Calculated properties

Formula	Space group	Method	Lowest Γ-point phonon frequency excluding acoustic modes (imaginary reported as negative) [cm⁻¹]
CuAu2Zn3	P4/mmm	SevenNet-0 (machine-learned potential)	34.94